Within r²SCAN, Hf2Zr4Sn3C3 [C2/c] is found to have a ρλ along the worst axis of 25.7 ×10⁻¹⁶ Ω m². Within r²SCAN+rVV10, PdBr$_4$Cl [P$\bar{1}$] is found to have a ΔH$_f$ of -0.21 eV per atom.